According to LAK on r²SCAN geometries, an O atom (bonded to 2 In, 1 Ga and 1 Zn; 2.99 Å from the defect) at interstitial H (charge +1; as a hydroxyl; nearest metals Ga at 2.4 Å, Ga at 2.5 Å, Zn at 2.7 Å, Ga at 3.0 Å and Ga at 3.1 Å) in InGaZnO4 (amorphous) (remark: such values missed their lab check; a learned potential made the glass) has a quadrupole coupling C_Q of ¹⁷O of -3.27 MHz.